* TeSO4 [Cc]: r²SCAN+rVV10 separation between the STH level and the top of the valence band 2.35 eV, self-trapped hole (STH) binding energy 0.91 eV
* Mg3TeO6 [R-3]: r²SCAN separation between the STH level and the top of the valence band 2.18 eV, self-trapped hole (STH) binding energy 0.797 eV
* Na2ZnGeO4 [Pc]: r²SCAN separation between the STH level and the top of the valence band 1.46 eV, self-trapped hole (STH) binding energy 0.50 eV
* LiReO2F4 [P-421m]: r²SCAN+rVV10 separation between the STH level and the top of the valence band 3.04 eV, self-trapped hole (STH) binding energy 1.06 eV
* Rb5YO4 [Pmmn]: r²SCAN separation between the STH level and the top of the valence band 0.90 eV, self-trapped hole (STH) binding energy 0.365 eV
* Cu3PO4 [P-3m1]: r²SCAN separation between the STH level and the top of the valence band 1.14 eV, self-trapped hole (STH) binding energy 0.50 eV
* wolframite-type MgWO4: r²SCAN separation between the STH level and the top of the valence band 1.91 eV, self-trapped hole (STH) binding energy 0.71 eV, O-site self-trapped hole (STH) level above the valence band edge 1.91 eV
* pyrite-type ZnO2: r²SCAN separation between the STH level and the top of the valence band 0.49 eV, self-trapped hole (STH) binding energy 0.053 eV
* Al11O15N [P1]: r²SCAN separation between the STH level and the top of the valence band 2.61 eV, self-trapped hole (STH) binding energy 1.186 eV
* Ca3Bi2Ge3O12 [Ia-3d]: r²SCAN separation between the STH level and the top of the valence band 1.29 eV, self-trapped hole (STH) binding energy 0.463 eV
* SrO3 [Aea2]: r²SCAN separation between the STH level and the top of the valence band 2.12 eV, self-trapped hole (STH) binding energy 0.865 eV
* Na2ZnS2 [Ibam]: r²SCAN separation between the STH level and the top of the valence band 1.02 eV, self-trapped hole (STH) binding energy 0.22 eV
* Ag2WO4 [P-1]: r²SCAN separation between the STH level and the top of the valence band 0.61 eV, self-trapped hole (STH) binding energy 0.229 eV
* Dy3Al5O12 garnet: r²SCAN separation between the STH level and the top of the valence band 2.01 eV, self-trapped hole (STH) binding energy 0.648 eV
* Na2TeO4 [Pbcn]: r²SCAN separation between the STH level and the top of the valence band 2.83 eV, self-trapped hole (STH) binding energy 1.203 eV
* olivine-type LiInGeO4: r²SCAN separation between the STH level and the top of the valence band 1.92 eV, self-trapped hole (STH) binding energy 0.72 eV
* Mg2NF [I41/amd]: r²SCAN+rVV10 separation between the STH level and the top of the valence band 1.25 eV, self-trapped hole (STH) binding energy 0.323 eV
* rhombohedral BiAlO3 [R3c]: r²SCAN separation between the STH level and the top of the valence band 1.09 eV, self-trapped hole (STH) binding energy 0.384 eV
* Y2O2(O2) [C2/m]: r²SCAN separation between the STH level and the top of the valence band 2.07 eV, self-trapped hole (STH) binding energy 0.814 eV
* orthorhombic NaTaO3 [Pnma]: r²SCAN separation between the STH level and the top of the valence band 1.79 eV, self-trapped hole (STH) binding energy 0.597 eV
* AgC3O5N5 [P21/c]: r²SCAN separation between the STH level and the top of the valence band 1.01 eV, self-trapped hole (STH) binding energy 0.427 eV
* SmCuO2 [R-3m]: r²SCAN separation between the STH level and the top of the valence band 0.88 eV, self-trapped hole (STH) binding energy 0.33 eV
* ThTa2O7 [C2/m]: r²SCAN separation between the STH level and the top of the valence band 2.22 eV, self-trapped hole (STH) binding energy 0.819 eV
* C6H10O2N2·H2O [P-1]: r²SCAN+rVV10 separation between the STH level and the top of the valence band 0.92 eV, self-trapped hole (STH) binding energy 0.349 eV